Computed values

Q: What does RPBE//rev-vdW-DF2 give for the reaction Al(C2H5)(Cp)* → Al(C2H5)* + (Cp)* on Al-terminated D023-ZrAl3(110) (remark: no saddle, as the path falls straight to the products; the top lies below the separated reactants or products)?
A: The barrier along the proposed path, relative to the adsorbed reactant is -0.09 eV.